DFT results

Task: estimate the PBE+D3(BJ) result for SiS2-type BeBr₂ (-3.6% [001] uniaxial strain, lateral dimensions fixed).
Answer: strain-induced change in total energy 5.704 meV per atom and σ_uniaxial (tensile > 0) -1.830 GPa